Calculated properties

Mg<sub>2</sub>CuAlSe<sub>4</sub> (space group I-42m, no. 121), under biaxial strain of +3% in the (100) plane
functional: PBEsol+D3
volume: 23.8 Å³ per atom

Hf5S3Se5Te2 (space group P3m1)
functional: LDA
remark: doubtful: it includes the strain energy of another functional's geometry
formation energy: -1.31 eV per atom

KZrPO5 (space group C2/c), on the lattice of AgZrPO5
functional: r²SCAN
mean electronic relative permittivity: 3.238
long-wavelength refractive index (mean over directions): 1.799

Cs2Zn2AsSb (space group P-6m2)
functional: PET-OMat-S (machine-learned potential)
volume: 35.0 Å³ per atom